| compound | symmetry | theory | result | measured |
|---|---|---|---|---|
| Ti₃O₃N₂ | Cmcm | HSE06 hybrid DFT | calculated smallest direct gap 2.85 eV | - |
| orthorhombic BaH₂ | - | HSE06 hybrid DFT | calculated smallest direct gap 4.42 eV | - |
| lithium silver iron fluoride (Li₂AgFeF₆) | R3 | r²SCANh | calculated smallest direct gap 3.09 eV; crystallographic density D_x 4.25 g cm⁻³ | - |
| Ag₄Br₅Cl | Cm | r²SCAN+rVV10 | calculated smallest direct gap 1.05 eV | - |
| BiZn₂O₂(PO₄) | Pnma | HSE06 hybrid DFT | calculated smallest direct gap 4.68 eV; calculated SOC-corrected band gap 4.22 eV | - |
| ZnAsP | Pna2₁ | r²SCANh | calculated smallest direct gap 2.47 eV; crystallographic density D_x 4.40 g cm⁻³ | - |
| KTa(BO₃)₂ | R-3 | HSE06 hybrid DFT | calculated smallest direct gap 5.15 eV; calculated SOC-corrected band gap 5.12 eV | - |
| Sn₂I₃Br | R-3m | HSE06 hybrid DFT | calculated smallest direct gap 2.24 eV | - |
| Pb₂(CO₃)I₂ | P4/mbm | HSE06 hybrid DFT | calculated smallest direct gap 2.89 eV | - |
| cesium tin oxide (Cs₂Sn₂O₃) | R-3m | HSE06 hybrid DFT | calculated smallest direct gap 1.58 eV | - |
| sodium lead fluoride (Na₂PbF₆) | P-31m | HSE06 hybrid DFT | calculated smallest direct gap 5.68 eV | - |
| Cs2Nb2Se5S | P21 | r²SCAN+rVV10 | calculated smallest direct gap 0.20 eV | - |
| Cu2ScIrS4 | Pm | r2SCAN meta-GGA | calculated smallest direct gap 0.70 eV | - |
| SrZnH4 | Cmc21 | r2SCAN meta-GGA | calculated smallest direct gap 2.40 eV | - |
| InSbBr₆ | C2 | HSE06 hybrid DFT | calculated smallest direct gap 3.26 eV | - |
| BiScO₂Br₂ | Pmma | HSE06 hybrid DFT | calculated smallest direct gap 4.45 eV | - |
| cubic SrZrO₃ | Pm-3m | r2SCAN meta-GGA | calculated smallest direct gap 4.21 eV | - |
| TaI₂ClF₆ | Cc | HSE06 hybrid DFT | calculated smallest direct gap 2.39 eV | - |
| BeGe₂F₆ | C2 | HSE06 hybrid DFT | calculated smallest direct gap 5.88 eV | - |
| KHCO3 | P1 | DFT (PBEsol) | calculated smallest direct gap 5.42 eV | - |
| ScO(OH)·H₂O | Pmn2₁ | r²SCAN+D4 | calculated smallest direct gap 3.01 eV | - |
| K2ZnSiSe4 | I-42m | HSE06 hybrid DFT | calculated smallest direct gap 3.51 eV | - |
| lead gallium iodide (PbGaI₅) | P4/n | HSE06 hybrid DFT | calculated smallest direct gap 2.51 eV | - |
| CuSe₂Cl | P2₁/c | HSE06 hybrid DFT | calculated smallest direct gap 1.64 eV | optical gap 1.6 eV (single crystal, 298 K, spectral reflectance) |